First-principles data

the wet-etch intermediate for aqueous cleavage of the Si-O bond in Si(CH$_{3}$)(OH)$_{2}$-OSiH$_{3}$, a cluster model of carbon-doped oxide low-k, by HF$_{2}$⁻ (1 further explicit water, etchant at 1 mol/L, associative path; at this point: adduct) was studied in B3LYP-D4/C-PCM, where its Si-O distance (bond to the leaving group) equals 1.836 Å, its Si-F distance (new bond) equals 1.761 Å and its angle between the new bond and the bond to the leaving group equals 174 degrees.

Within ωB97X-D3(BJ), gaseous La(NH2)(OEt)2 (name: amidodiethoxolanthanum) is found to have a zero-point energy of 4.429 eV.

Within DD-PBE0 on r2SCAN+rVV10 geometries, Sc-substituted perovskite BaTiO$_{3}$ (1 Sc_Ti + 1 H_i per 8 f.u.) (most stable of the configurations tested, unstressed, P1 space group) (remark: not checked against measurements) is found to have a theoretical band gap of 3.92 eV.

InAs (F-43m) at 6.25% Pb occupancy of the In site (1.1×10²¹ Pb atoms per cm³) (regular array of uncharged dopant atoms, r2SCAN+rVV10-optimized cell of the undoped host, spin-orbit effects omitted) was studied in TASK on r2SCAN geometries (remark: not checked against measurements; its carriers are neither clearly free nor bound), where its shift of the valence band edge on doping (aligned at the host's cores) equals -0.017 eV, its spectral weight kept by the valence band edge equals 99 %, its share of the valence band edge on Pb equals 1.3 % and its spin splitting of the valence band edge (minority minus majority) equals 0.040 eV.